Simulation summary

| formula | symmetry | theory | remark | result |
|---|---|---|---|---|
| MoTe$_{2}$ | #187 | r²SCAN+rVV10 | - | Bader volume averaged over Mo sites 16.1 Å³; Bader volume averaged over Te sites 34.4 Å³ |
| LaIr4Ga6 | P-6m2 | r²SCAN | - | nearest-neighbour bond length d(Ir–Ga) 2.54 Å; nearest-neighbour bond length d(La–Ga) 3.19 Å |
| Sc$_{3}$In$_{2}$ | #166 | r²SCAN | - | Sc 3d projected DOS at the Fermi level (states/eV per Sc atom) 1.15; In 5s projected DOS at the Fermi level (states/eV per In atom) 0.013; In 5p projected DOS at the Fermi level (states/eV per In atom) 0.24 |
| Ba$_{2}$PdIrO$_{6}$ | #12 | r²SCAN | - | energy separation to the next valence band of the same spin 0.09 eV |
| RbSrHgBi | F-43m | r²SCAN+rVV10 | - | 6p-projected electron count per Bi site in the occupied bands 4.7; barycentre of the filled part of the Bi 6p band referenced to the valence band edge E$_{v}$ -0.79 eV |
| SnClF | #62 | r²SCAN+rVV10 shifted to the HSE06 gap | - | refractive index along the a axis at 589 nm 2.05; b-axis refractive index at 589 nm 2.01; n$_{c}$(589 nm) 2.13 |
| TaNb$_{3}$In$_{2}$C$_{2}$ | #156 | r²SCAN | - | volume per atom 15.8 A^3/atom |
| La3Cu3Zn | Cmcm | r²SCAN | - | reflectivity (450 nm) 57 %; reflectivity (550 nm) 67 %; reflectivity (633 nm) 67 %; reflectivity (650 nm) 68 % |
| Pd2SbO6 | P42/mnm | r²SCAN | - | unscreened Drude plasma energy 2.22 eV; smallest eigenvalue of the unscreened plasma frequency tensor 1.73 eV; lowest-energy plasmon 6.86 eV; solar absorptance of an opaque sample 66 %; visible transmittance T$_{vis}$ at a film thickness of 10 nm 64 %; hyperbolic spectral bandwidth Δ(ħω) 0.00 eV |
| YNi$_{4}$Sn | #65 | r²SCAN | metallic, and in good metals electrons carry most of the heat | ratio of bulk modulus to shear modulus 2.22; P-wave velocity V$_{P}$ 5.38 km s⁻¹; transverse elastic wave velocity v$_{t}$ 2.85 km s⁻¹; mean sound velocity v$_{m}$ 3.19 km s⁻¹; T$_{D}$ 385 K; minimum lattice thermal conductivity 1.0 W/mK |
| Sr$_{6}$Au$_{2}$O | #14 | r²SCAN | - | DOS at the Fermi level (SOC included) 0.62 per eV per atom |
| C$_{7}$H$_{19}$Cl$_{2}$N$_{3}$OPtS | #9 | r²SCAN+rVV10 | - | E$_{coh}$ with spin-orbit coupling 3.99 eV atom⁻¹ |
| BaBiZnF7 | P21/c | r²SCAN shifted to the HSE06 gap+SOC | - | principal refractive index at 589 nm (18° from a) 1.66; principal refractive index at 589 nm (axis inclined 21° to c) 1.68; b-axis refractive index at 589 nm 1.69 |
| Sc3IrO | Cmcm | r²SCAN | - | Bader volume averaged over Sc sites 11.5 Å³; Bader volume averaged over Ir sites 32.5 Å³; Bader volume averaged over O sites 12.9 Å³ |
| MnV$_{2}$O$_{5}$ | #63 | r²SCAN+U | - | energy separation to the next valence band of the same spin 0.00 eV |
| Li$_{2}$Hg$_{2}$TeO$_{6}$ | #12 | HSE | - | computed band-gap energy 3.29 eV |
| Y$_{5}$SnSe$_{5}$ | #12 | r²SCAN+rVV10 | - | bulk modulus B$_{0}$ 62 GPa |
| Ti$_{2}$Co$_{3}$Zn | #123 | r²SCAN | - | imaginary part of the dielectric constant due to interband transitions at 0.5 eV 33; imaginary part of the dielectric constant due to interband transitions at 0.75 eV 25; imaginary part of the dielectric constant due to interband transitions at 1 eV 21; imaginary part of the dielectric constant due to interband transitions at 1.25 eV 22; imaginary part of the dielectric constant due to interband transitions at 1.5 eV 23; imaginary part of the dielectric constant due to interband transitions at 2 eV 23 |
| Mn$_{4}$NiZnN$_{2}$ | #187 | r²SCAN | - | volume per atom 11.4 A^3/atom |
| Ti4Zn3In | P4/mmm | r²SCAN | - | mean combined spin moment of each Ti atom and the polarization it induces 1 Bohr magnetons |
| BaMg$_{2}$Zn | #160 | r²SCAN | - | μ_0M_s 0.032 T; spin polarization at the Fermi level 55 % |
| MgMnP | Pnma | r²SCAN | - | principal EFG component V$_{zz}$ at the Mg site -0.90 ×10²¹ V/m²; η$_{Q}$(Mg) 0.33; size of the Mg NMR quadrupolar coupling C$_{Q}$ 4.31 MHz; highest pure quadrupole resonance frequency of magnesium 1.27 MHz; principal EFG component V$_{zz}$ at the Mn site 1.98 ×10²¹ V/m²; η$_{Q}$(Mn) 0.41 |
| KCuScSe$_{3}$ | #11 | r²SCAN+rVV10 | - | position of the reflectivity dip 710 nm; reflectance at the dip minimum 13 % |
| HfGe$_{2}$ | #180 | r²SCAN | - | stiffness coefficient c$_{11}$ 255 GPa; stiffness coefficient c$_{12}$ 50.9 GPa; stiffness coefficient c$_{13}$ 50.4 GPa; stiffness coefficient c$_{33}$ 330 GPa; stiffness coefficient c$_{44}$ 75.3 GPa |
| CoScTe | F-43m | r²SCAN | - | E$_{hull}$ 148 meV atom⁻¹; energy of cohesion 4.45 eV atom⁻¹; theoretical density 7.05 g/cc; DFT+SOC formation energy -0.764 eV atom⁻¹ |
| HfRhPt6 | P4/mmm | r²SCAN | - | colour parameter L* 83; CIELAB a* (+ red, − green) -3; b* 0.00; CIELAB chroma 3 |
| V$_{12}$Zn$_{3}$Ga | #47 | r²SCAN | - | bare plasma frequency ω$_{pl}$ 1.94 eV; Fermi velocity v$_{F}$ (rms) 1.35 ×10⁵ m/s; product of resistivity and mean free path 20.3 ×10⁻¹⁶ Ω m²; smallest intraband plasma frequency 1.50 eV; largest principal plasma frequency 2.38 eV; resistivity–mean free path product along the best axis 15.8 ×10⁻¹⁶ Ω m² |
| BaPd2S3 | P41212 | r²SCAN | - | electron effective mass 0.86 m0 |
| Nb$_{2}$WB$_{2}$ | #127 | r²SCAN | - | modulus of rigidity (G) 205 GPa; Young's modulus E 496 GPa; Poisson ratio 0.21; theoretical density 10.6 g/cc; bulk modulus under hydrostatic loading 285 GPa; universal anisotropic index 0.06 |
| rutile PbO$_{2}$ | - | r²SCAN | - | colour parameter L* 51; CIELAB a* (+ red, − green) 1; b* 1; CIELAB chroma 1 |
| Na$_{6}$HfO$_{5}$ | #107 | r²SCAN | - | nearest-neighbour bond length d(Hf–O) 1.97 Å; nearest-neighbour bond length d(Na–O) 2.23 Å |
| ZrSn(BO$_{3}$)$_{2}$ | #148 | HSE | - | computed band-gap energy 4.59 eV |